When the reaction O-Co(C5H5)* + H2O2 → O-Co(OOH)* + CpH (co-reactant's ligand exchange; following O-H* + CoCp2 → O-Co(C5H5)* + CpH; the grafted Co is bonded to one O and one OH of the surface) on α-cristobalite SiO₂(101) surface with a single-silanol density of 4.9 nm⁻² (1.63 nm² surface cell) is calculated with transition-state theory on ωB97M-V//r2SCAN+rVV10 (remark: r2SCAN+rVV10 missed its lab check on barriers; a lower path may exist; a spin crossing wasn't calculated; the products lie above the transition state; the reference surface isn't in its lowest form; the reference surface relaxed to a lower form; the surface rearranged as it relaxed), the log10 of the rate of crossing the barrier in s⁻¹ (from the gas at 1 Torr, per free site, 100 °C) is -1.0, the log10 of the rate of crossing the barrier in s⁻¹ (from the gas at 1 Torr, per free site, 200 °C) is -0.6, the log10 of the rate of crossing the barrier in s⁻¹ (from the gas at 1 Torr, per free site, 300 °C) is -0.2, the log10 of the rate of crossing the barrier in s⁻¹ (from the gas at 1 Torr, per free site, 400 °C) is 0.0, the log10 of the rate constant of crossing the barrier in s⁻¹ (from the adsorbed state, 100 °C) is 4.9 and the log10 of the rate constant of crossing the barrier in s⁻¹ (from the adsorbed state, 200 °C) is 6.8. When the etch step (*Si)2(*SiH)Si• + HBr(g) → (*Si)2(*SiH)SiBr + H(g) (the dangling bond taking Br from HBr) on Si(100)-(2×1):H with one H per dimer atom (1.18 nm² surface cell) is calculated with transition-state theory on HSE06-D3(BJ)//r2SCAN+rVV10 with a CCSD(T) cluster correction (remark: this method missed its lab check on barriers; semilocal DFT tends to lower or remove radicals' barriers), the log10 of the rate of crossing the barrier in s⁻¹ (from the gas at 1 Torr, per free site, 25 °C) is -3.1, the log10 of the rate of crossing the barrier in s⁻¹ (from the gas at 1 Torr, per free site, 250 °C) is 0.0, the log10 of the rate of crossing the barrier in s⁻¹ (from the gas at 1 Torr, per free site, 600 °C) is 1.9, the log10 of the rate constant of crossing the barrier in s⁻¹ (from the adsorbed state, 25 °C) is 4.3 and the log10 of the rate constant of crossing the barrier in s⁻¹ (from the adsorbed state, 250 °C) is 8.4. We ran transition-state theory on rev-vdW-DF2//r2SCAN+rVV10 on the reaction Si3H8(g) + H* → Si2H5* + SiH4(g) (exchange with a surface group; the molecule's Si atom gives one of its own H atoms to the leaving group, and takes the surface's) at a surface Ge atom on H-passivated Ge(001)-(2×1) (2.56 nm² surface cell) (remark: not checked against measurements) and found that its log10 of the rate of crossing the barrier in s⁻¹ (from the gas at 1 Torr, per free site, 300 °C) is -9.9, its log10 of the rate of crossing the barrier in s⁻¹ (from the gas at 1 Torr, per free site, 400 °C) is -8.2, its log10 of the rate of crossing the barrier in s⁻¹ (from the gas at 1 Torr, per free site, 500 °C) is -6.9, its log10 of the rate constant of crossing the barrier in s⁻¹ (from the adsorbed state, 300 °C) is -1.2, its log10 of the rate constant of crossing the barrier in s⁻¹ (from the adsorbed state, 400 °C) is 0.9 and its log10 of the rate constant of crossing the barrier in s⁻¹ (from the adsorbed state, 500 °C) is 2.5. When the etch step CHF3(g) → CF2 (on 1 C and 1 Si) + F (on 1 Si) + H (on 1 C) (CHF3 breaking its C-F bond) on bare 4H-SiC(11-20) (1.07 nm² cell) is calculated with transition-state theory on RPBE//r2SCAN+rVV10 (remark: not checked against measurements; other bonds change too), the log10 of the rate of crossing the barrier in s⁻¹ (from the gas at 1 Torr, per free site, 25 °C) is -3.8, the log10 of the rate of crossing the barrier in s⁻¹ (from the gas at 1 Torr, per free site, 250 °C) is -1.4 and the log10 of the rate of crossing the barrier in s⁻¹ (from the gas at 1 Torr, per free site, 600 °C) is 0.2. When the reaction H2O(g) → OH* + H* (dissociative adsorption; OH goes to the Ga atom and H to the As atom) at two bonded surface atoms (bare Ga and bare As) on GaAs (111)A (clean, 2x2 reconstruction) (1.66 nm² surface cell) is calculated with transition-state theory on RPBE//r2SCAN+rVV10 (remark: r2SCAN+rVV10 missed its lab check on barriers), the log10 of the rate of crossing the barrier in s⁻¹ (from the gas at 1 Torr, per free site, 400 °C) is -5.9, the log10 of the rate of crossing the barrier in s⁻¹ (from the gas at 1 Torr, per free site, 550 °C) is -4.3 and the log10 of the rate of crossing the barrier in s⁻¹ (from the gas at 1 Torr, per free site, 700 °C) is -3.2. We ran transition-state theory on rev-vdW-DF2//r2SCAN+rVV10 on the etch step (*N)Si(OH)3 + H2O(g) → *NH + Si(OH)4(g) (H2O breaking the last Si-N back bond; once the site has reacted with 2 H2O) on non-crystalline Si₃N₄ with surface concentrations [NH₂] = 4.3 nm⁻² and [NH] = 4.3 nm⁻² (initial d(Si-O) = 1.63, 1.64, 1.64 Å and d(Si-N) = 1.71 Å at the reacting Si, 1.71 Å bond broken, cell area 1.16 nm²) (remark: r2SCAN+rVV10 missed its lab check on barriers; its edge-sharing tetrahedra may be unusually reactive; one patch of a glass that a learned potential made; one site of one small amorphous model; the surface is metastable, as it has a lower form) and found that its log10 of the rate of crossing the barrier in s⁻¹ (from the gas at 1 Torr, per free site, 25 °C) is -13.8, its log10 of the rate of crossing the barrier in s⁻¹ (from the gas at 1 Torr, per free site, 250 °C) is -7.0, its log10 of the rate of crossing the barrier in s⁻¹ (from the gas at 1 Torr, per free site, 600 °C) is -3.3, its log10 of the rate constant of crossing the barrier in s⁻¹ (from the adsorbed state, 25 °C) is -12.0, its log10 of the rate constant of crossing the barrier in s⁻¹ (from the adsorbed state, 250 °C) is -1.5 and its log10 of the rate constant of crossing the barrier in s⁻¹ (from the adsorbed state, 600 °C) is 4.2. When the etch step (*Ge)(*Si)GeCl2 + HCl(g) → (*Ge)GeCl3 + *SiH (HCl breaking the Ge-Si back bond; once the site has reacted with 1 HCl) on Cl/Si₀.₅Ge₀.₅(100)-(2×1) at a coverage of one Cl on each dimer atom (Ge site (starting bonds Cl 2.17, Cl 2.18, Si 2.41, Ge 2.45 Å) whose 2.41 Å bond is broken, cell area 1.22 nm²) is calculated with transition-state theory on r2SCAN+rVV10 (remark: this method missed its lab check on barriers; a lower path may exist; includes the strain of a crowded layer; one random arrangement of the alloy), the log10 of the rate of crossing the barrier in s⁻¹ (from the gas at 1 Torr, per free site, 25 °C) is -22.8, the log10 of the rate of crossing the barrier in s⁻¹ (from the gas at 1 Torr, per free site, 250 °C) is -11.9, the log10 of the rate of crossing the barrier in s⁻¹ (from the gas at 1 Torr, per free site, 600 °C) is -6.0, the log10 of the rate constant of crossing the barrier in s⁻¹ (from the adsorbed state, 25 °C) is -16.8 and the log10 of the rate constant of crossing the barrier in s⁻¹ (from the adsorbed state, 250 °C) is -4.8. When the reaction O-H* + InMe3 → O-InMe2* + CH4 (first ligand exchange) on hydroxylated m-HfO₂(1̄11) with 2.3 terminal and 2.3 bridging OH groups per nm² (1.31 nm² surface cell) is calculated with transition-state theory on rev-vdW-DF2//r2SCAN+rVV10 (remark: r2SCAN+rVV10 missed its lab check on barriers), the log10 of the rate of crossing the barrier in s⁻¹ (from the gas at 1 Torr, per free site, 100 °C) is 3.3, the log10 of the rate of crossing the barrier in s⁻¹ (from the gas at 1 Torr, per free site, 200 °C) is 2.3, the log10 of the rate of crossing the barrier in s⁻¹ (from the gas at 1 Torr, per free site, 300 °C) is 1.7, the log10 of the rate of crossing the barrier in s⁻¹ (from the gas at 1 Torr, per free site, 400 °C) is 1.3, the log10 of the rate constant of crossing the barrier in s⁻¹ (from the adsorbed state, 100 °C) is 5.6 and the log10 of the rate constant of crossing the barrier in s⁻¹ (from the adsorbed state, 200 °C) is 7.2. When the etch step (*C)2(*CH)CH + HF(g) → (*C)2(*CH)CF + H2(g) (HF replacing H) on C(100)-(2×1):H diamond with one H per dimer C (1.01 nm² surface cell) is calculated with transition-state theory on HSE06-D3(BJ)//r2SCAN+rVV10 with a ωB97M-V cluster correction (remark: r2SCAN+rVV10 missed its lab check on barriers), the log10 of the rate of crossing the barrier in s⁻¹ (from the gas at 1 Torr, per free site, 25 °C) is -62.6, the log10 of the rate of crossing the barrier in s⁻¹ (from the gas at 1 Torr, per free site, 250 °C) is -34.1, the log10 of the rate of crossing the barrier in s⁻¹ (from the gas at 1 Torr, per free site, 600 °C) is -18.7 and the log10 of the rate constant of crossing the barrier in s⁻¹ (from the adsorbed state, 25 °C) is -56.3. When the ligand transfer F* + TiCl4 → Cl* + TiFCl3, which hands Cl to a top Y atom (originally bonded to 8 F) on YF3(010) (1.66 nm² cell) is calculated with transition-state theory on r2SCAN+rVV10 (remark: this method missed its lab check on barriers; a higher saddle may lie on the way; a lower path may exist; the products lie above the transition state; the saddle may be that of another motion), the log10 of the rate of crossing the barrier in s⁻¹ (from the gas at 1 Torr, per free site, 250 °C) is 4.2, the log10 of the rate of crossing the barrier in s⁻¹ (from the gas at 1 Torr, per free site, 350 °C) is 3.7, the log10 of the rate constant of crossing the barrier in s⁻¹ (from the adsorbed state, 150 °C) is 4.9, the log10 of the rate constant of crossing the barrier in s⁻¹ (from the adsorbed state, 250 °C) is 6.4 and the log10 of the rate constant of crossing the barrier in s⁻¹ (from the adsorbed state, 350 °C) is 7.4. When the reaction H2S(g) → SH* + H* (dissociative adsorption; SH goes to the Ga atom and H to the P atom) at two bonded surface atoms (bare Ga and bare P) on GaP(110) (clean surface) (1.25 nm² supercell) is calculated with transition-state theory on RPBE//r2SCAN+rVV10 (remark: r2SCAN+rVV10 missed its lab check on barriers), the log10 of the rate of crossing the barrier in s⁻¹ (from the gas at 1 Torr, per free site, 400 °C) is -1.4, the log10 of the rate of crossing the barrier in s⁻¹ (from the gas at 1 Torr, per free site, 550 °C) is -0.7, the log10 of the rate of crossing the barrier in s⁻¹ (from the gas at 1 Torr, per free site, 700 °C) is -0.2, the log10 of the rate constant of crossing the barrier in s⁻¹ (from the adsorbed state, 400 °C) is 7.3, the log10 of the rate constant of crossing the barrier in s⁻¹ (from the adsorbed state, 550 °C) is 8.4 and the log10 of the rate constant of crossing the barrier in s⁻¹ (from the adsorbed state, 700 °C) is 9.1. When the ligand transfer Cl* + CF3COOH → CF3COO* + HCl, which hands CF3COO to a top Mg atom (originally bonded to 5 Cl) on MgCl₂(101̄4) (1.56 nm² surface cell) is calculated with transition-state theory on RPBE//r2SCAN+rVV10 (remark: r2SCAN+rVV10 missed its lab check on barriers; a lower path may exist), the log10 of the rate of crossing the barrier in s⁻¹ (from the gas at 1 Torr, per free site, 150 °C) is -4.2, the log10 of the rate of crossing the barrier in s⁻¹ (from the gas at 1 Torr, per free site, 250 °C) is -3.5, the log10 of the rate of crossing the barrier in s⁻¹ (from the gas at 1 Torr, per free site, 350 °C) is -2.9, the log10 of the rate constant of crossing the barrier in s⁻¹ (from the adsorbed state, 150 °C) is 4.0, the log10 of the rate constant of crossing the barrier in s⁻¹ (from the adsorbed state, 250 °C) is 5.6 and the log10 of the rate constant of crossing the barrier in s⁻¹ (from the adsorbed state, 350 °C) is 6.7. We ran transition-state theory on rev-vdW-DF2//r2SCAN+rVV10 on the etch step CF4(g) → CF2 (on 1 Al) + 2 F (each on 1 Al) (CF4 breaking its C-F bond) on clean (111) surface of aluminum (1.10 nm² surface cell) (remark: not checked against measurements) and found that its log10 of the rate of crossing the barrier in s⁻¹ (from the gas at 1 Torr, per free site, 25 °C) is -12.6, its log10 of the rate of crossing the barrier in s⁻¹ (from the gas at 1 Torr, per free site, 250 °C) is -5.5, its log10 of the rate of crossing the barrier in s⁻¹ (from the gas at 1 Torr, per free site, 600 °C) is -1.5 and its log10 of the rate constant of crossing the barrier in s⁻¹ (from the adsorbed state, 25 °C) is -4.4. We ran transition-state theory on ωB97M-V//r2SCAN+rVV10 on the ligand transfer F* + SiCl2(CH3)2 → Cl* + SiFCl(CH3)2, which hands Cl to a top Ca atom (originally bonded to 7 F) on CaF₂(111) (1.52 nm² surface cell) (remark: r2SCAN+rVV10 missed its lab check on barriers; a lower path may exist) and found that its log10 of the rate of crossing the barrier in s⁻¹ (from the gas at 1 Torr, per free site, 150 °C) is -1.6, its log10 of the rate of crossing the barrier in s⁻¹ (from the gas at 1 Torr, per free site, 250 °C) is -1.3, its log10 of the rate of crossing the barrier in s⁻¹ (from the gas at 1 Torr, per free site, 350 °C) is -1.1, its log10 of the rate constant of crossing the barrier in s⁻¹ (from the adsorbed state, 150 °C) is 5.3, its log10 of the rate constant of crossing the barrier in s⁻¹ (from the adsorbed state, 250 °C) is 6.5 and its log10 of the rate constant of crossing the barrier in s⁻¹ (from the adsorbed state, 350 °C) is 7.3. When the reaction NH3(g) → NH2* + H* (dissociative adsorption; NH2 goes to the Ge atom and H to the Sn atom) at the two atoms of one dimer (bare Ge and bare Sn) on otherwise H-covered Ge(001)-2×1 (2.56 nm² cell) is calculated with transition-state theory on HSE06-D3(BJ)//r2SCAN+rVV10 (remark: r2SCAN+rVV10 missed its lab check on barriers), the log10 of the rate of crossing the barrier in s⁻¹ (from the gas at 1 Torr, per free site, 300 °C) is -2.0, the log10 of the rate of crossing the barrier in s⁻¹ (from the gas at 1 Torr, per free site, 400 °C) is -1.4, the log10 of the rate of crossing the barrier in s⁻¹ (from the gas at 1 Torr, per free site, 500 °C) is -0.8, the log10 of the rate constant of crossing the barrier in s⁻¹ (from the adsorbed state, 300 °C) is -1.1, the log10 of the rate constant of crossing the barrier in s⁻¹ (from the adsorbed state, 400 °C) is 0.9 and the log10 of the rate constant of crossing the barrier in s⁻¹ (from the adsorbed state, 500 °C) is 2.3. When the etch step CF3I(g) → CF3 (on 1 O and 1 Ti) + I (on 1 Ti), with the surface's Ti-O parted (CF3I breaking its C-I bond) on clean anatase TiO₂ (001) slab (1.28 nm² surface cell) is calculated with transition-state theory on ωB97M-V//r2SCAN+rVV10 (remark: not checked against measurements; the surface is metastable, as it has a lower form), the log10 of the rate of crossing the barrier in s⁻¹ (from the gas at 1 Torr, per free site, 250 °C) is -12.2, the log10 of the rate of crossing the barrier in s⁻¹ (from the gas at 1 Torr, per free site, 600 °C) is -6.5, the log10 of the rate constant of crossing the barrier in s⁻¹ (from the adsorbed state, 25 °C) is -23.4, the log10 of the rate constant of crossing the barrier in s⁻¹ (from the adsorbed state, 250 °C) is -7.9 and the log10 of the rate constant of crossing the barrier in s⁻¹ (from the adsorbed state, 600 °C) is 0.4.